| Crystal | Space group | Case | Functional | Result |
|---|---|---|---|---|
| K2Mg(SeO3)2 | R-3m | at 300 K | r2SCAN | median speed (heat carriers along the best direction) 2.0 km/s; median lifetime (heat carriers along the best direction) 1.7 ps |
| InTeI | #14 | at 300 K | r2SCAN+rVV10 | median speed (heat carriers along the worst direction) 0.56 km/s; median lifetime (heat carriers along the worst direction) 9.3 ps |
| KNbS2 (potassium niobium sulfide) | #194 | at 300 K | r2SCAN | median speed (heat carriers along the best direction) 2.3 km/s; median lifetime (heat carriers along the best direction) 14 ps |
| CdI2-type hafnium ditelluride | - | at 300 K | r2SCAN+rVV10 | median speed (heat carriers along the best direction) 1.4 km/s; median lifetime (heat carriers along the best direction) 23 ps |
| beta-PbO | Pbcm | at 300 K | r2SCAN+rVV10 | median speed (heat carriers along the worst direction) 1.0 km/s; median lifetime (heat carriers along the worst direction) 63 ps |
| BaMn2O4 (barium manganese oxide) | #11 | at 300 K | r2SCAN+U | median speed (heat carriers along the worst direction) 2.3 km/s; median lifetime (heat carriers along the worst direction) 12 ps |
| Ba2GdInSe5 | Cmc21 | at 300 K | r2SCAN+rVV10 | median speed (heat carriers along the best direction) 1.3 km/s; median lifetime (heat carriers along the best direction) 11 ps |
| Ti3SeCl7 | P3 | at 300 K | r2SCAN+U+rVV10 | median speed (heat carriers along the worst direction) 1.4 km/s; median lifetime (heat carriers along the worst direction) 15 ps |
| calcium metatantalate | #12 | at 600 K | r2SCAN | median speed (heat carriers along the worst direction) 1.5 km/s; median lifetime (heat carriers along the worst direction) 5.0 ps |
| 3R-zirconium dichloride | - | at 600 K | r2SCAN+rVV10 | median speed (heat carriers along the worst direction) 1.6 km/s; median lifetime (heat carriers along the worst direction) 23 ps |
| AuInS (gold indium sulfide) | #14 | at 600 K | r2SCAN | median speed (heat carriers along the worst direction) 0.95 km/s; median lifetime (heat carriers along the worst direction) 43 ps |
| Sc4Te5Se | C2/m | at 600 K | r2SCAN+rVV10 | median speed (heat carriers along the best direction) 1.3 km/s; median lifetime (heat carriers along the best direction) 6.1 ps |
| K2NaGaAs2 (potassium sodium gallium arsenide) | #72 | at 300 K | r2SCAN+rVV10 | median speed (heat carriers along the best direction) 1.5 km/s; median lifetime (heat carriers along the best direction) 7.4 ps |
| tungsten diselenide | #186 | at 600 K | r2SCAN+rVV10 | median speed (heat carriers along the worst direction) 1.1 km/s; median lifetime (heat carriers along the worst direction) 49 ps |
| Gd2Hf2O5S2 | #139 | at 600 K | r2SCAN | median speed (heat carriers along the worst direction) 1.9 km/s; median lifetime (heat carriers along the worst direction) 21 ps |
| holmium oxychloride | #129 | at 300 K | r2SCAN | median speed (heat carriers along the worst direction) 1.4 km/s; median lifetime (heat carriers along the worst direction) 3.4 ps |
| ZrSi2-type hafnium disilicide | - | at 300 K | r2SCAN | median speed (heat carriers along the best direction) 2.4 km/s; median lifetime (heat carriers along the best direction) 18 ps |
| barium iodate | #15 | at 300 K | r2SCAN | median speed (heat carriers along the best direction) 1.5 km/s; median lifetime (heat carriers along the best direction) 5.6 ps |
| Ge2Te3 | P-31m | at 300 K | r2SCAN+rVV10 | median speed (heat carriers along the worst direction) 1.2 km/s; median lifetime (heat carriers along the worst direction) 34 ps |
| LiMn(CO3)2 | P-1 | at 300 K | r2SCAN+U | median speed (heat carriers along the worst direction) 2.2 km/s; median lifetime (heat carriers along the worst direction) 3.4 ps |
| MnPt3Se8 (manganese platinum selenide) | #166 | at 300 K | r2SCAN+rVV10 | median speed (heat carriers along the worst direction) 0.97 km/s; median lifetime (heat carriers along the worst direction) 86 ps |
| tungsten sulfoselenide | #164 | at 300 K | r2SCAN+rVV10 | median speed (heat carriers along the best direction) 2.3 km/s; median lifetime (heat carriers along the best direction) 68 ps |
| indium monotelluride | #187 | at 600 K | r2SCAN+rVV10 | median speed (heat carriers along the best direction) 1.2 km/s; median lifetime (heat carriers along the best direction) 21 ps |
| CrPSe2S2 | #12 | at 600 K | r2SCAN+rVV10 | median speed (heat carriers along the worst direction) 1.3 km/s; median lifetime (heat carriers along the worst direction) 23 ps |